gaseous TaF3Cl2, name: dichlorotrifluorotantalum / binary-encounter-Bethe (BEB) theory on G0W0 levels//ωB97X-D3(BJ) (remark: not checked against measurements) / total ionization cross section at an incident electron energy of 15 eV 0.613 Å² / total ionization cross section at an incident electron energy of 20 eV 3.28 Å² / total ionization cross section at an incident electron energy of 30 eV 7.59 Å² / total ionization cross section at an incident electron energy of 50 eV 11.6 Å² / total ionization cross section at an incident electron energy of 70 eV 13.0 Å² / total ionization cross section at an incident electron energy of 100 eV 13.2 Å²